Simulation summary

RPBE//r²SCAN+rVV10 predicts that the etch step (*Si)GeCl3 + Cl(g) → *Si• + GeCl4(g) (Cl• breaking the last Ge-Si back bond, from the Ge side; once the site has reacted with 2 Cl2) on (100)-(2×1) Si0.5Ge0.5 with one Cl on each dimer atom (at a site where one Ge atom starts bonded to Cl at 2.17, Cl at 2.17, Cl at 2.17, Si at 2.52 Å, 1.22 nm² cell) (remark: not checked against measurements; includes the strain of a crowded layer; its electronic state is in doubt; one random arrangement of the alloy; without the halogen atom's spin-orbit coupling) has an energy of the adsorbed products relative to the separated reactants, before desorption of -4.65 eV.
DFT-r2SCAN predicts that AlSb (F-43m) at a substitutional Mg doping level of 5.4×10²⁰ cm⁻³ (Al-site dopant fraction x = 3.12%) (periodic array of neutral dopants, at the undoped r2SCAN+rVV10 lattice, no spin-orbit coupling) (remark: not checked against measurements) has a Fermi level depth below the valence band maximum (undoped host, rigid-band approximation, same hole concentration) of 0.174 eV and a DOS at the Fermi level in the rigid-band approximation (undoped host, same hole density) of 4.7e+21 per eV per cm³.
PBEsol on r²SCAN geometries predicts that Nb interstitial migration in NiSi [Pnma, orthorhombic] (axes b < a < c) (remark: not checked against measurements) has an energy of the true interstitial relative to the lowest-energy configuration, in which it occupies a host site of 1.39 eV.
rev-vdW-DF2 predicts that atomic O adsorbed on Ru(10-15) precovered with 2.4 Me-amd per nm² (1.69 nm² cell, Me-amd: N,N'-dimethylacetamidinate) has an adsorbate net charge from Bader charge analysis of -0.86 e, a Δφ on adsorption of 0.07 eV and an ω_max of the adsorbate (harmonic) of 544 cm-1.
DFT-HSE06 gives substitutional S paired with substitutional Al in Si (in its lowest form at each charge) a change in defect formation energy at -1.5% volumetric strain under hydrostatic deformation, charge state +1, Fermi level at the VBM of 32 meV, a change in defect formation energy at +1.5% volumetric strain under hydrostatic deformation, charge state +1, Fermi level at the VBM of -34 meV, a formation energy shift for q = +1 at E_F = E_V under -2% in-plane biaxial strain on (001), energetically preferred orientation of 134 meV, a formation energy shift for q = +1 at E_F = E_V under +2% in-plane biaxial strain on (001), energetically preferred orientation of 97 meV, a formation enthalpy change of the defect in charge state +1 with uniaxial loading along [110] to -1% strain, preferred orientation, Fermi energy at the valence-band edge of 82 meV and a formation enthalpy change of the defect in charge state +1 with uniaxial loading along [110] to +1% strain, preferred orientation, Fermi energy at the valence-band edge of 22 meV.
LDA on r²SCAN+rVV10 geometries predicts that a ferroelectric Pca2_1 Hf0.5Zr0.5O2(001) film sandwiched between Mo(110) electrodes under short-circuit conditions (8 cation planes thick, ordered alloy, bcc Mo strained to fit the film, abrupt single-domain model, polarization counted from cubic fluorite, with Hf in place of all the outermost cations at its top interface, polarized away from the top interface) (remark: the same calculation in HSE06 missed its lab check) has an electron Schottky barrier height with polarization pointing away from the interface of 1.24 eV, a Schottky barrier for electrons Φ_Bn (P toward the contact) of 1.33 eV, a hole barrier height for polarization directed away from the interface of 2.74 eV and a Φ_p (P pointing toward the interface) of 2.65 eV.
r²SCAN on HSE06 geometries predicts that a substitutional Y impurity at the La site paired with a substitutional Y impurity at the La site in hexagonal La2O3 (charge -1, spin 1/2, about C1 symmetry) (remark: the defect's images may have set the spin's place) has a total net spin on lanthanum atoms of 0.50 electrons, a total net spin on oxygen atoms of 0.46 electrons and a total net spin on yttrium atoms of 0.04 electrons.
r²SCAN with semicore states gives a Ga atom (bonded to 4 O at 1.79 to 1.89 Å) (the higher in coupling of 2 such) in amorphous ternary oxide containing gallium and zinc in a mole ratio of 5 to 1 (defect-free, quenched sample 8) (remark: such values missed their lab check; a learned potential made the glass) a C_Q(⁷¹Ga) of 15.0 MHz.
DFT-r2SCAN predicts that interstitial Fe in amorphous HfO2 (charge +2, Fermi level at mid-gap, mean over cells' lowest sites) (remark: not checked against measurements; a learned potential made the glass; the glass settled further in some cells) has an E_sol (ref. bulk Fe) of 0.44 eV and a solution energy with a gas-phase Fe atom as reference of -4.19 eV.
r²SCAN ΔSCF gives a substitutional P impurity at the S site paired with a substitutional Cl impurity at the S site in 2H-MoS2 (2H polytype, at the measured lattice, charge 0, atom: Mo with 4 S at 2.39 to 2.40 Å, 1 P at 2.43 Å and 1 Cl at 2.46 Å, 2.4 Å from the defect) (remark: such values missed their lab check, which had only other elements) a Mo 3d core-level shift relative to the perfect crystal of -0.09 eV, an initial-state Mo 3d binding-energy shift with respect to the pristine crystal of -0.07 eV and a screening contribution to the Mo 3d binding-energy shift with respect to the pristine crystal of -0.02 eV.
r²SCAN on HSE06 geometries gives a substitutional Ge impurity at the Al site paired with a substitutional Be impurity at the Al site in AlN (charge -1, spin 1/2, about Cs symmetry, nucleus: N with 3 Al at 1.86 to 1.89 Å and 1 Ge at 2.00 Å, 2.0 Å from the atom with the most spin, mean of 2 alike) (remark: this charge is never the stable one; in a test radical the isotropic part was over 25% off the all-electron value) an a_iso(¹⁴N) of 81.8 MHz and a dipolar hyperfine coupling T of ¹⁴N (A∥ = A_iso + 2T) of 6.18 MHz.
G0W0@ωB97X-D3(BJ)//ωB97X-D3(BJ) gives gaseous Si(CH2SiMe3)Cl3 (name: trichloro(trimethylsilylmethyl)silane) a vertical ionization energy from occupied level 7 (counted from the HOMO, degenerate levels as one) of 13.7 eV, a vertical ionization energy from occupied level 8 (counted from the HOMO, degenerate levels as one) of 14.2 eV, a vertical ionization energy from occupied level 9 (counted from the HOMO, degenerate levels as one) of 14.4 eV, a vertical ionization energy from occupied level 10 (counted from the HOMO, degenerate levels as one) of 14.6 eV, a vertical ionization energy from occupied level 11 (counted from the HOMO, degenerate levels as one) of 14.9 eV and a vertical ionization energy from occupied level 12 (counted from the HOMO, degenerate levels as one) of 15.3 eV.
r²SCAN+rVV10 with PBEsol's Born charges and ε∞ predicts that NaCl-type MgO supercell (16 f.u.) with 2 Al and 2 Li substituting for Mg (lowest arrangement found, stress-free, space group P4/mmm, pseudocubic axes a ≤ b ≤ c, single domain at 0 K and fixed strain) (remark: this method missed its lab check; r2SCAN+rVV10 misses the rise in permittivity seen in real (Be,Mg)O films) has an average static dielectric constant of 12.5, a static k-value in the a direction of 15.9, a static relative permittivity along the b axis of 10.8 and a static dielectric constant along c of 10.8.
DFT-r2SCAN gives As substituting for In at the P core of a 30° Shockley partial in InP [F-43m, cubic] (Burgers vector 1/6⟨112⟩, line along ⟨110⟩, glide plane (111), core structure: glide set, with its core atoms paired along the line, one defect per 16.7 Å of line) a distance between As and its closest neighboring atom at the core, charge 0 of 2.45 angstrom, a Löwdin charge on As at the dislocation core in charge state 0 of 0.26 e, a lowest-energy site to core center distance (q = 0) of 1.8 angstrom and a percentage excess in Voronoi volume, in the pristine core, at its preferred site in charge state 0 of 9.8 %.
DD-r²SCAN predicts that a substitutional Na impurity at the Zn site paired with a substitutional Na impurity at the Zn site in ZnO (in its lowest form at each charge) (remark: the pair may not be bound; not checked against measurements) has a lowest eigenvalue of the elastic dipole tensor in charge state -2, with the Fermi level at the VBM (positive for lattice expansion) of 8.1 eV, a P_2 (principal elastic dipole components ordered P_1 ≤ P_2 ≤ P_3, positive = expansive), q = -2, E_F = E_VBM of 10.3 eV and a P_1 in the -2 charge state for E_F = E_v (elastic dipole principal values ordered P_1 ≥ P_2 ≥ P_3, positive for dilatation of the crystal) of 10.3 eV.
DFT-HSE06 gives interstitial N in rhombohedral Bi2Se3 [R-3m] (with the pure elements as reservoirs) (remark: a lower state may be missing; not checked against measurements) a formation energy ΔE_f with the Fermi level at the center of the bandgap of 3.27 eV, a lowest-formation-energy charge state at midgap of -1 e, a charge-state +3 formation energy (E_F at the VB maximum) of 2.50 eV, a charge-state +2 formation energy (E_F at the VB maximum) of 2.61 eV and a charge-state -1 formation energy (E_F at the VB maximum) of 3.69 eV.
HSE06 on r²SCAN geometries predicts that an O atom (bonded to 4 Zn; 3.74 Å from the defect) at an O vacancy with one H 2.1 Å away (charge -1; as H on metal; the missing O was bonded to 2 In and 2 Zn; the metals nearest to the vacant site are Zn at 1.7 Å, In at 2.0 Å, Zn at 2.3 Å, In at 2.6 Å and Zn at 2.6 Å) in amorphous In-Zn oxide (In:Zn = 1:3) (remark: such values missed their lab check; a learned potential made the glass; it may ionize in a larger cell; metals trap two of the electrons, and in HSE06 such forms are almost never as stable as charge +1) has a ¹⁷O quadrupolar coupling constant C_Q of 3.24 MHz.
PBEsol on r²SCAN+rVV10 geometries predicts that a ferroelectric Pca2_1 ZrO2(111) film sandwiched between Ru(0001) electrodes under short-circuit conditions (6 cation planes thick, hcp Ru strained to fit the film, abrupt single-domain model, polarization counted from cubic fluorite, with 1/2 N added for each outermost cation at its top interface) (remark: not checked against measurements) has a polarisation-induced change in mean electron barrier Δφ_n (both interfaces, up state minus down state) of -0.03 eV and an energy of the up-polarized state relative to the down-polarized state of -0.44 J m⁻².
DFT-r2SCAN gives an O atom (bonded to 2 In and 1 Zn; 3.86 Å from the defect) at an O vacancy (charge +2; the missing O was bonded to 3 In; nearest metals In at 1.9 Å, In at 2.0 Å, In at 2.2 Å, In at 3.7 Å and In at 3.9 Å) in amorphous ternary oxide containing indium and zinc in a mole ratio of 5 to 1 (remark: not checked against measurements; a learned potential made the glass; without the cell's charged background, about 0.2 eV higher per unit of positive charge; with the core hole its sign may differ) an O 1s XPS binding energy shift (initial-state approximation) referenced to the mean of all O sites in the defect-free film of -0.09 eV and an initial-state ΔBE(O 1s) vs. the same atom without the defect of 0.20 eV.
DFT-HSE06 predicts that S on O's site next to Ti on Hf's site in monoclinic HfO2 [P21/c] (in its lowest form at each charge) (remark: not checked against measurements) has a ΔE_f (q = 0) at a hydrostatic volume change ΔV/V_0 = -1.5% of 209 meV, a ΔE_f (q = 0) at a hydrostatic volume change ΔV/V_0 = +1.5% of -218 meV, an E_form(ε_biax = -2%) − E_form(ε_biax = 0), (001) plane, q = 0 of 46 meV, an E_form(ε_biax = +2%) − E_form(ε_biax = 0), (001) plane, q = 0 of -209 meV, a formation energy relative to the unstrained crystal at -1% strain under [100] uniaxial stress, defect charge 0 of 28 meV and a formation energy relative to the unstrained crystal at +1% strain under [100] uniaxial stress, defect charge 0 of -32 meV.
HSE06 on r²SCAN geometries gives an H atom (neighbours Zn at 1.71 Å (which has 3 O), Ga at 1.84 Å (3 O); nearest O at 2.47 and 2.51 Å) at an O vacancy with one H 3.0 Å away (charge 0; as H on metal; the missing O was bonded to 2 Ga and 2 Zn; the metals nearest to the vacant site are Ga at 1.9 Å, Zn at 2.1 Å, Ga at 2.1 Å, Zn at 3.2 Å and Ga at 3.2 Å) in amorphous Ga-Zn oxide (Ga:Zn = 2:1) (remark: not checked against measurements; a learned potential made the glass; this form is never the stable one in HSE06) an isotropic ¹H HFCC of 82 MHz, a weakest principal hyperfine coupling to the hydrogen-1 nucleus of 78.0 MHz, an intermediate-magnitude principal value of the ¹H hyperfine tensor of 79.0 MHz and a principal value of A(¹H) with the largest magnitude of 91.0 MHz.
optB88-vdW//rev-vdW-DF2 predicts that the reaction Ir(hfac)(CO)* → Ir(hfac)* + CO* on Ir(100) (hfac: hexafluoroacetylacetonate) (remark: this method puts whole depositions too far uphill; a bond is so stretched that an adsorbate may be little more than its pieces) has an energy of reaction with all species adsorbed separately of 0.02 eV.
r²SCAN with semicore states gives a Zn atom (bonded to 5 O at 2.01 to 2.25 Å) in amorphous ternary oxide containing gallium and zinc in a mole ratio of 1 to 1 (defect-free, quenched sample 7) (remark: such values missed their lab check; a learned potential made the glass) a ⁶⁷Zn NQCC (C_Q) of 16.0 MHz.
binary-encounter-Bethe (BEB) theory on G0W0 levels//ωB97X-D3(BJ) gives gaseous GaMe (name: methylgallium) (remark: not checked against measurements) a 50 eV total electron ionisation (EI) cross-section of 6.99 Å², a 70 eV total electron ionisation (EI) cross-section of 7.16 Å², a 100 eV total electron ionisation (EI) cross-section of 6.84 Å², a 200 eV total electron ionisation (EI) cross-section of 5.44 Å², a 500 eV total electron ionisation (EI) cross-section of 3.35 Å² and a 1000 eV total electron ionisation (EI) cross-section of 2.12 Å².